Calculated properties

crystal	space group	method	remark	maximum zone-center phonon frequency (no LO-TO splitting) [cm⁻¹]
RbGa(SeO4)2	P321	DFT (r2SCAN)	without LO-TO splitting	976
CsCaLuF₆	No. 216	r2SCAN+rVV10	without LO-TO splitting	531
Ra₂MgF₆	No. 225	DFT (r2SCAN)	without LO-TO splitting	498
Ba₂CaBr₆	No. 189	r2SCAN+rVV10	without LO-TO splitting	154